Within HSE06, Cl substituting for Se in a sheet of TaSe2 (1 in 24) (remark: doubtful) is found to have a work function of 5.48 eV.
Within r²SCAN, substitutional Cl on the Br site (Cl_Br) (4-fold site) in SnTlBr₃ in Cmcm, orthorhombic (sublattice concentration 1/18) is found to have a substitutional energy of -0.33 eV.
Within HSE06, a ZnBeS₂(010) slab in Pmn2₁, orthorhombic (14.5 Å thick) is found to have an ionization potential of 6.62 eV.
a WTa₅(110) slab in P4/mmm, tetragonal (9.2 Å thick) was studied in WC (remark: doubtful), where its mean density of states in a window of roughly ±0.2 eV centred on E_F equals 1.010 states/eV per atom.